{"formula": "Cd4S3Se", "sg": "P-43m", "xc": "HSE06@PBE", "calculated minimum direct band gap [eV]": 1.689}
{"formula": "ReO3-type WO3", "case": "+2% isotropic strain within the (001) plane", "xc": "GW (G₀W₀@PBEsol)", "calculated minimum direct band gap [eV]": 1.990, "lab value": "unstrained WO3 (P21/c): smallest direct gap 3.5 eV (direct optical gap, photoelectrochemical)"}